## chromium beryllium silicide Cr₂Be₃Si (P4₃32)
r²SCAN results
shear modulus: 161 GPa
Young's modulus: 343 GPa

## silver bismuth oxide AgBi₂O₄ (P4/ncc)
r²SCAN results
shear modulus: 15 GPa
Young's modulus: 40 GPa

## La₁₅RuO₁₆Se₄S₈ (Pmm2)
r²SCAN results
shear modulus: 35 GPa
Young's modulus: 91 GPa

## fluorite-type PtAl2 (Fm-3m)
r²SCAN results
shear modulus: 44.3 GPa
Young's modulus: 121 GPa

## MoMn7Sb4 (P4mm)
r²SCAN results
shear modulus: 32 GPa
Young's modulus: 82 GPa

## intermetallic W₃Al (P4/nmm)
GGA-PBEsol results
shear modulus: 124 GPa
Young's modulus: 319 GPa

## osmium zinc boride Os₃Zn₂B₂ (P6₃/mmc)
r²SCAN results
shear modulus: 148 GPa
Young's modulus: 364 GPa

## intermetallic Mn₄Co₃ (R3̄)
r²SCAN results
shear modulus: 104 GPa
Young's modulus: 259 GPa

## Ti₄C₃N (I4/mmm)
r²SCAN results
shear modulus: 212 GPa
Young's modulus: 505 GPa

## Mg₂Hg₂OF₆ (Fd3̄m)
r²SCAN results
shear modulus: 39 GPa
Young's modulus: 105 GPa

## potassium actinium telluride KAc₂Te₃ (P6₃/mmc)
r2SCAN+rVV10 results
shear modulus: 17 GPa
Young's modulus: 43 GPa

## Ca2CuO3 (Immm)
r²SCAN results
shear modulus: 71 GPa
Young's modulus: 179 GPa